Computed values

Pt5Ni4, (001) surface slab, thickness ≈ 8 Å, indexed as {210} in the underlying cubic cell, Au substituted for the outermost Ni | PBEsol | work function 5.2 eV
MgLa2VO6 (R-3), neutral vanadium-on-La antisite defect, 30-atom supercell | TASK | net magnetic moment of the simulation cell (spin only) 5 μ_B | maximum spin magnetic moment on a single atom 2.132 μ_B
MnFe3(0001) slab (P63/mmc), slab thickness = 5.8 Å | TM | density of states N(E) averaged over approximately EF ± 0.2 eV 1.031 states/eV per atom | spin polarisation of the electronic states near the Fermi level -65.18 % | maximum spin magnetic moment on a single atom 3.800 μ_B
LaCo12B6 (R-3m), H_i[0], 38-atom supercell | PBEsol | largest displacement magnitude among host-lattice atoms 0.111 Å